DFT results

At the PBEsol on HSE06 geometries level, a complex of Mg incorporated on the Ti sublattice and F incorporated on the O sublattice (Mg_Ti–F_O) in anatase O2Ti (I41/amd, tetragonal) (charge 0, spin 1/2, about C2v symmetry, nucleus: Mg with 5 O at 2.03 to 2.17 Å and 1 F at 2.08 Å, part of the defect, 2.17 Å from the atom with the most spin) (remark: this charge is never the stable one; the isotropic part lacks core polarization) shows an A_iso(²⁵Mg) of 1.51 MHz and an anisotropic ²⁵Mg hyperfine coupling constant b (A∥ = a + 2b) of -0.22 MHz.
According to TASK, V_O defect in the interface region of a-La2O3 on a-HfO2 (distance to interface 1 = 2.3 Å, in a-La2O3, La coordination number 4) (remark: one site in one model; includes a wider rearrangement of the stack; a lower structure may be missing; the same calculation in HSE06 missed its lab check) has a thermodynamic charge-state transition energy (+2/0) measured from the valence band top of amorphous La2O3 of 3.40 eV.
At the HSE06 hybrid DFT level, Au incorporated on the Ga sublattice (Au_Ga) in monoclinic Ga2O3 (at the Ga site with 6 O neighbors (average distance 2.00 Å), spin moment 0 μB in the +2 charge state and 1 μB in the +1 charge state) (remark: such values missed their lab check) shows a Franck–Condon relaxation energy in charge state +2 after a vertical transition from charge state +1 of 1.28 eV, a S (q = +2, from the q = +1 geometry) of 24, an effective harmonic phonon energy of the q = +2 potential energy curve in the +2/+1 configuration coordinate diagram of 49 meV, a Franck–Condon relaxation energy in charge state +1 after a vertical transition from charge state +2 of 1.30 eV, a S (q = +1, from the q = +2 geometry) of 29 and an effective harmonic phonon energy of the q = +1 potential energy curve in the +2/+1 configuration coordinate diagram of 39 meV.
At the rev-vdW-DF2 level, CC(O)CHC(CF)O(ads) → CC(O)CHC(C)O(ads) + F(ads) on Al/Cu-terminated η2-CuAl(001) in the b < c < a axis setting (remark: not checked against measurements; the surface itself rearranges) shows a reaction energy at infinite separation of the adsorbed species of -2.13 eV.
At the r2SCAN with HSE06 band edges level, interstitial Ta (Ta_i) in Al7BN8 (Cm, monoclinic) (ordered phase of the alloy, optimal growth conditions for incorporation, Ta chemical potential -0.86 eV relative to its elemental reference) (remark: a lower state may be missing; the guest may have taken a host atom's site; the host itself is unstable; the chemical potentials are unsure; not checked against measurements) shows a defect formation energy ΔHD,q (q = +2, EF = EV) of -0.59 eV.
At the LAK on r2SCAN geometries level, an O atom (bonded to 2 Ga and 1 Zn; 3.07 Å from the defect) (the lower in coupling of 2 such) at an O vacancy (charge +2; the missing O was bonded to 2 Ga and 1 Zn; nearest metals Ga at 2.3 Å, Zn at 2.3 Å, Ga at 2.4 Å, Ga at 3.1 Å and Ga at 3.4 Å) in amorphous gallium-zinc oxide (2:1 Ga:Zn) (remark: such values missed their lab check; a learned potential made the glass) shows a C_Q (e²qQ/h) of ¹⁷O of 4.05 MHz.
At the r2SCAN ΔSCF on r2SCAN+rVV10 geometries level, an O atom (bonded to C and Al, and to Si of the surface) of intact adsorbed AlMe2(OiPr) on bare α-quartz SiO2(0001), closed by siloxane bridges (areal coverage of 0.70 per square nanometer) (remark: not checked against measurements) shows a BE(O 1s) − BE(O 1s of O bonded to C and Al in AlMe2(OiPr) gas) of 1.15 eV, an initial-state part of the O 1s shift (relative to O bonded to C and Al in gaseous AlMe2(OiPr)) of 1.90 eV and a final-state (screening) part of the O 1s shift (relative to O bonded to C and Al in gaseous AlMe2(OiPr)) of -0.75 eV.
At the harmonic transition-state theory on r2SCAN+rVV10//rev-vdW-DF2 level, CH3CH2OH* → CH2CH2OH* + H* on ethylbenzene-precovered Mo(110) (1.7 molecules/nm²) (1.75 nm² cell, PhEt: ethylbenzene) (remark: the same calculation in rev-vdW-DF2 missed its lab check on clean surfaces' barriers; the search may have missed a lower arrangement of the layer) shows a log10 kf(200 °C) in s⁻¹ of 5.9, a log10 kf(300 °C) in s⁻¹ of 6.9, a log10 kf(400 °C) in s⁻¹ of 7.6 and a log10 kb (s⁻¹ per site, unit coverages) at 300 °C of 1.5.
At the PBEsol with a finer k-mesh on r2SCAN+rVV10 geometries level, a short-circuited Ru(0001)/Hf0.5Zr0.5O2(111)/Ru(0001) capacitor with a polar Pca2_1 film (6 cation planes thick, ordered alloy, hcp Ru strained to fit the film, abrupt single-domain model, polarization counted from cubic fluorite, with Nb in place of the metal of the electrode's first plane at its top interface, at the top electrode) (remark: the same calculation in r2SCAN+rVV10 missed its lab check; includes any change in the interface's bonding) shows a ΔΦB for electrons (P away from electrode − P toward electrode) of -0.22 eV.
At the r2SCAN+rVV10 on rev-vdW-DF2 geometries level, an ordered monolayer of the thiol C4H10S (R-SH → RS* + H*, R = butyl, H* on a surface anion) on clean (001) surface of monoclinic ZrO2 (3.73 molecules per square nanometre, with 1 in the computational cell) (remark: not checked against measurements; the surface may rebuild to a lower form) shows an average reaction energy per adsorbate (uncoated surface and gas as reference, negative = favourable) of -1.89 eV.
At the rev-vdW-DF2 level, CH2C(O)CHC(C)O* dissociation into CH2C(O)CHCO* and C* on Rh(100) shows a dTS(C–C) of the breaking bond of 1.82 Å, a magnitude of the TS imaginary frequency with the slab atoms held fixed of 422 1/cm, a net charge on the adsorbate at the saddle point (Bader partitioning) of -1.03 e and a change in forward activation energy on including zero-point energy of -0.06 eV.
According to HSE06 hybrid DFT, Cr incorporated on the B sublattice (Cr_B) in BN (F-43m, cubic) (charge -1, spin 2, about Cs symmetry, nucleus: B with 4 N at 1.49 to 1.59 Å, 2.6 Å from the atom with the most spin, mean of 4 alike) (remark: in a test radical the isotropic part was over 25% off the all-electron value) has an isotropic hyperfine parameter a for ¹¹B of 2.72 MHz and a ¹¹B anisotropic hyperfine constant b (A∥ = a + 2b) of 1.24 MHz.
At the r2SCAN+rVV10 level, the reaction Si-H* + InMe3 → Si-InMe2* + CH4 (ligand exchange on a hydrogen-ended surface) on silicon (110) surface with one Si–H bond per top-layer atom (1.25 nm² supercell) shows a zero-point vibrational energy (ZPVE) correction to the barrier from the adsorbed state of -0.03 eV, a zero-point energy correction to the transition-state energy relative to the separated reactants of 0.01 eV, a ZPE(adsorbed pre-reaction complex) − ZPE(separated reactants) of 0.04 eV and a zero-point energy correction to the reaction energy (separated reactants to separated products) of 0.09 eV.
According to r2SCAN meta-GGA, a Zn atom (with a share of the trapped electrons; neighbours O at 1.95, 2.00 and 2.24 Å; nearest metal In at 2.56 Å; 4.37 Å from the defect) at interstitial H (charge -1; as a hydroxyl; nearest metals Zn at 2.4 Å, Zn at 2.5 Å, In at 2.7 Å, In at 2.9 Å and In at 3.0 Å) in a-InGaZnO (In:Ga:Zn = 2:1:2) (remark: a learned potential made the glass; it may ionize in a larger cell; metals trap two of the electrons, and in HSE06 such forms are almost never as stable as charge +1; includes a lasting rearrangement of the glass) has a change in atomic-sphere s occupancy Δns (same atom, with the defect minus without) of 0.07.
At the HSE06 at r2SCAN's lattice level, a complex of Ti incorporated on the Si sublattice and a Si-on-N antisite (Ti_Si–Si_N) in beta-N4Si3 (charge +2, Cs symmetry, local vibrational mode: the 2nd highest of 2, mostly of atoms other than the defect's Si, in a phonon gap) (remark: its lab check passed, but had no case like this; the ground state's spin is unsure; may lie within the host's longitudinal optical band) shows a harmonic frequency ω of 770 1/cm.
According to r2SCAN meta-GGA, a Ga atom (bonded to 5 O; 3.43 Å from the defect) at interstitial H (charge +1; as a hydroxyl; nearest metals Ga at 2.3 Å, Ga at 2.8 Å, Ga at 2.9 Å, Zn at 2.9 Å and Ga at 3.1 Å) in amorphous gallium-zinc oxide (5:1 Ga:Zn) (remark: not checked against measurements; a learned potential made the glass; without the cell's charged background, about 0.2 eV higher per unit of positive charge; with the core hole its sign may differ) has an initial-state Ga 1s core-level binding energy shift relative to the Ga average in the defect-free film of 0.46 eV and an initial-state gallium 1s core-electron binding energy minus that of the same atom without the defect of 0.03 eV.